First-principles data

* diffusion of the pair of substitutional F and a vacancy on N sites along the Σ5 (310)[001] symmetric tilt grain boundary in rock-salt TiN: r2SCAN (remark: not checked against measurements) defect formation energy at the boundary minus that of the same defect in bulk TiN -1.89 eV